Si0.5Ge0.5(100), with OH on each dimer's Si and H on its Ge, on alternate sides of the row, etch step (*Ge)2(*GeH)Si(OH) + HCl(g) → (*Ge)2SiCl(OH) + *GeH2 (HCl breaking the Si-Ge dimer bond), at the Si that starts bonded to O at 1.66, Ge at 2.39, Ge at 2.39 and Ge at 2.46 Å, whose 2.46 Å bond breaks, 1.22 nm² cell | RPBE//r2SCAN+rVV10 (remark: not checked against measurements; one random arrangement of the alloy) | adsorption energy before reaction (negative if bound) -0.13 eV | reaction energy (from the separated reactants to the product) -0.31 eV
Ge(111):H (1 H per top Ge), etch step (*Ge)GeBr3 + HCl(g) → *GeH + GeBr3Cl(g) (HCl breaking the last Ge-Ge back bond), simulation cell of 1.25 nm² | HSE06-D3(BJ)//r2SCAN+rVV10 with a ωB97M-V cluster correction (remark: not checked against measurements) | adsorption energy before reaction (negative if bound) -0.25 eV | reaction energy (from the separated reactants to the separated products) 0.61 eV | reaction energy (from the separated reactants to the adsorbed products, before desorption) 0.13 eV | desorption energy of the gaseous product 0.47 eV
clean GaN(10$\bar{1}$0) under +1.5% biaxial strain, reaction NH3(g) → NH2* + H* (dissociative adsorption; NH2 goes to the Ga atom and H to the N atom) at two bonded surface atoms (bare Ga and bare N), A = 1.35 nm² per surface cell | ωB97M-V//r2SCAN+rVV10 (remark: not checked against measurements) | adsorption energy before reaction (negative if bound) -1.57 eV | reaction energy (from the separated reactants to the product) -2.00 eV
H-terminated 4H-SiC(0001) (one H per surface Si atom), etch step (*C)3Si• + BCl3(g) → (*C)3SiCl + BCl2(g) (the dangling bond taking Cl from BCl3), simulation cell of 0.98 nm² | HSE06-D3(BJ)//r2SCAN+rVV10 (remark: not checked against measurements; on the hexagonally stacked one of this polytype's two terraces) | adsorption energy before reaction (negative if bound) -0.41 eV | reaction energy (from the separated reactants to the separated products) 0.16 eV | reaction energy (from the separated reactants to the adsorbed products, before desorption) -0.18 eV | desorption energy of the gaseous product 0.33 eV
α-cristobalite SiO2(101) with 4.9 single silanols per nm², reaction Y-O-H* + AlMe3 → Y-O-AlMe2* + CH4 (next cycle's ligand exchange; following O-H* + YCp3 → O-Y(C5H5)2* + CpH and then O-Y(C5H5)2* + H2O → O-Y(C5H5)(OH)* + CpH and then O-Y(C5H5)(OH)* + H2O → O-Y(OH)2* + CpH; the grafted Y is bonded to three O and one OH of the surface), 1.63 nm² cell | HSE06-D3(BJ)//r2SCAN+rVV10 (remark: not checked against measurements; a surface group had already gained or lost an atom, unlike in the equation; the starting fragment isn't quite the equation's) | adsorption energy before reaction (negative if bound) -2.03 eV | reaction energy (from the separated reactants to the separated products) -2.44 eV | reaction energy (from the separated reactants to the adsorbed products, before desorption) -2.54 eV | desorption energy of the gaseous product 0.10 eV
bare rutile TiO2(110), reaction NH3 → NH2* + H* (dissociative adsorption), 1.15 nm² cell | ωB97M-V//r2SCAN+rVV10 (remark: not checked against measurements; sensitive to the slab's thickness) | adsorption energy before reaction (negative if bound) -1.42 eV | reaction energy (from the separated reactants to the product) -0.75 eV
pristine AlN(10$\bar{1}$0), etch step SF6(g) → 3 F (each on 1 Al) + SF3 (on 1 N) (SF6 breaking its S-F bond), simulation cell of 0.93 nm² | r2SCAN+rVV10 (remark: not checked against measurements) | adsorption energy before reaction (negative if bound) -0.42 eV | reaction energy (from the separated reactants to the product) -5.92 eV
β-Si3N4(0001) with 6.0 NH2 and 6.0 NH per nm², etch step (*N)2(*NH)SiCl + HF(g) → (*N)2SiClF···*NH2 (HF adding across the Si-N back bond (to *NH)), 1.50 nm² cell | HSE06-D3(BJ)//r2SCAN+rVV10 with a CCSD(T) cluster correction (remark: not checked against measurements) | adsorption energy before reaction (negative if bound) -0.75 eV
monoclinic HfO$_2$($\bar{1}$11), bare, reaction H2O → OH* + H* (dissociative adsorption), in-plane supercell area of 1.31 nm² | rev-vdW-DF2//r2SCAN+rVV10 (remark: not checked against measurements) | adsorption energy before reaction (negative if bound) -1.31 eV | reaction energy (from the separated reactants to the product) -1.24 eV | reaction energy (from the separated reactants to the product, at the best site found) -1.50 eV
Si(100)-(2×1) with a monolayer of hydrogen (one H on every dimerized Si), reaction Si-H* + B(OEt)3 → Si-B(OEt)2* + EtOH (ligand exchange on a hydrogen-ended surface), in-plane supercell area of 1.18 nm² | HSE06-D3(BJ)//r2SCAN+rVV10 with a ωB97M-V cluster correction (remark: not checked against measurements) | adsorption energy before reaction (negative if bound) -0.60 eV | reaction energy (from the separated reactants to the separated products) 1.08 eV | reaction energy (from the separated reactants to the adsorbed products, before desorption) 0.71 eV | desorption energy of the gaseous product 0.37 eV
ScF3(100) at its fivefold site, ligand transfer F* + AlCl(CH3)2 → CH3* + AlFCl(CH3), which hands CH3 to a top Sc atom (originally bonded to 5 F; already with 2 CH3 in place of as many F), 1.62 nm² cell | RPBE//r2SCAN+rVV10 (remark: not checked against measurements) | adsorption energy before reaction (negative if bound) -0.98 eV
ZnF2(110), ligand transfer F* + Si(CH3)3(NMe2) → NMe2* + SiF(CH3)3, which hands NMe2 to a top Zn atom (originally bonded to 5 F), 1.65 nm² cell | RPBE//r2SCAN+rVV10 (remark: not checked against measurements) | adsorption energy before reaction (negative if bound) 0.16 eV | reaction energy (from the separated reactants to the separated products) 0.47 eV | reaction energy (from the separated reactants to the adsorbed products, before desorption) 1.11 eV | desorption energy of the gaseous product -0.64 eV | reaction energy (from the separated reactants to the separated products, in the surface's lowest form found) 0.59 eV
($\bar{1}$11)-oriented β-ZrF$_4$ surface, ligand transfer F* + SnCl4 → Cl* + SnFCl3, which hands Cl to a top Zr atom (originally bonded to 6 F), surface area of 1.80 nm² per cell | HSE06-D3(BJ)//r2SCAN+rVV10 (remark: not checked against measurements) | adsorption energy before reaction (negative if bound) -0.65 eV | reaction energy (from the separated reactants to the separated products) 0.62 eV | reaction energy (from the separated reactants to the adsorbed products, before desorption) -0.18 eV | desorption energy of the gaseous product 0.80 eV
Ge(001)-(2×1)-H surface, reaction Cl(g) + H* → HCl(g) (abstraction by a radical) at a surface Ge atom, A = 2.56 nm² per surface cell | HSE06-D3(BJ)//r2SCAN+rVV10 (remark: not checked against measurements; an electron probably moves on adsorption; other bonds change too; the surface has already gained unpaired spins) | adsorption energy before reaction (negative if bound) -1.77 eV
bare Al(111) surface, reaction SiCl4 → SiCl3* + Cl* (dissociative adsorption), A = 1.10 nm² per surface cell | rev-vdW-DF2//r2SCAN+rVV10 (remark: not checked against measurements) | adsorption energy before reaction (negative if bound) -0.37 eV | reaction energy (from the separated reactants to the product) -1.19 eV | reaction energy (from the separated reactants to the product, at the best site found) -1.23 eV
HfF$_4$(100) surface, ligand transfer F* + Zn(C2H5)2 → C2H5* + ZnF(C2H5), which hands C2H5 to a top Hf atom (originally bonded to 6 F), surface area of 1.52 nm² per cell | rev-vdW-DF2//r2SCAN+rVV10 (remark: not checked against measurements) | adsorption energy before reaction (negative if bound) -0.58 eV | reaction energy (from the separated reactants to the separated products) 0.94 eV | reaction energy (from the separated reactants to the adsorbed products, before desorption) -0.65 eV | desorption energy of the gaseous product 1.59 eV
GaAs(110), outermost Ga atoms each bonded to one OH, outermost As atoms each bonded to one H, reaction O-H* + Hf(NMe2)4 → O-Hf(NMe2)3* + HNMe2 (first ligand exchange), A = 1.35 nm² per surface cell | HSE06-D3(BJ)//r2SCAN+rVV10 (remark: not checked against measurements; a more strongly bound state lies off this path) | adsorption energy before reaction (negative if bound) -1.30 eV
MgCl2(10-14), ligand transfer Cl* + Zn(CH3)2 → CH3* + ZnCl(CH3), which hands CH3 to a top Mg atom (originally bonded to 5 Cl), 1.56 nm² cell | rev-vdW-DF2//r2SCAN+rVV10 (remark: not checked against measurements) | adsorption energy before reaction (negative if bound) -0.36 eV | reaction energy (from the separated reactants to the separated products) 1.06 eV
clean m-ZrO$_2$ (001) surface, etch step *Zr + *OH + HBr(g) → *Zr-Br + H2O(g) (HBr turning OH into H2O; once the site has reacted with 1 HBr), simulation cell of 1.07 nm² | r2SCAN+rVV10 (remark: not checked against measurements; the surface is metastable, as it has a lower form) | adsorption energy before reaction (negative if bound) -0.51 eV
chlorinated α-Al$_2$O$_3$(0001) (5.1 nm⁻² terminal Cl, 5.1 nm⁻² bridging OH), reaction O-H* + SiCl4 → O-SiCl3* + HCl (first ligand exchange), in-plane supercell area of 1.37 nm² | HSE06-D3(BJ)//r2SCAN+rVV10 (remark: not checked against measurements) | adsorption energy before reaction (negative if bound) -0.33 eV | reaction energy (from the separated reactants to the separated products) 1.73 eV | reaction energy (from the separated reactants to the separated products, at the best site found) 1.51 eV | reaction energy (from the separated reactants to the adsorbed products, before desorption) 1.55 eV | desorption energy of the gaseous product 0.18 eV
surface-fluorinated bixbyite In$_2$O$_3$(111) (F coverage: 3.4 atoms/nm²), ligand transfer F* + AlH(CH3)2 → H* + AlF(CH3)2, which hands H to a top In atom (originally bonded to 3 O and 3 F), surface area of 1.78 nm² per cell | rev-vdW-DF2//r2SCAN+rVV10 (remark: not checked against measurements; the reagent may bind far more strongly at the surface's O) | adsorption energy before reaction (negative if bound) -2.13 eV
InF$_3$(01$\bar{1}$2) surface, ligand transfer F* + BCl3 → Cl* + BFCl2, which hands Cl to a top In atom (originally bonded to 6 F; already with 2 Cl in place of as many F), surface area of 1.17 nm² per cell | rev-vdW-DF2//r2SCAN+rVV10 (remark: not checked against measurements) | adsorption energy before reaction (negative if bound) -1.35 eV
bare GaSb(110) surface, reaction PH2C(CH3)3(g) → PHC(CH3)3* + H* (dissociative adsorption; PHC(CH3)3 goes to the Ga atom and H to the Sb atom) at two bonded surface atoms (bare Ga and bare Sb), A = 1.58 nm² per surface cell | rev-vdW-DF2//r2SCAN+rVV10 (remark: not checked against measurements) | adsorption energy before reaction (negative if bound) -0.97 eV | reaction energy (from the separated reactants to the product) -0.13 eV
α-AlF$_3$ (11$\bar{2}$0) surface, ligand transfer F* + Hacac → acac* + HF, which hands acac to a top Al atom (originally bonded to 5 F), surface area of 1.39 nm² per cell | HSE06-D3(BJ)//r2SCAN+rVV10 (remark: not checked against measurements) | adsorption energy before reaction (negative if bound) -2.27 eV | reaction energy (from the separated reactants to the adsorbed products, before desorption) -2.31 eV | reaction energy (from the separated reactants to the separated products, in the surface's lowest form found) -1.51 eV